First-principles data

Formula	Symmetry	Case	Functional	Result
Ba4SrGaAl5	P-6m2, #187	neutral missing barium atom (v_{Ba}) (14-fold site), 33-atom supercell	LDA	density of states N(E) averaged over approximately EF ± 0.4 eV 0.743 states/eV per atom
Ta8Rh	-	(110) film, about 14 Å thick, with Nb for the outermost Ta	r2SCAN	density of states N(E) averaged over approximately EF ± 0.2 eV 0.915 states/eV per atom
PdGeS2Se	C2/m, #12	tellurium substituting for sulfur (Te_{S}) (2-fold site), substituted fraction x = 1/12	rVV10	ΔE_sub 0.81 eV
Cs2TeCl4I2	I4/m	neutral Cl-on-I antisite, 36-atom cell	HSE06	theoretical largest energy gap near the Fermi level 2.383 eV; theoretical energy gap between occupied and unoccupied states 2.383 eV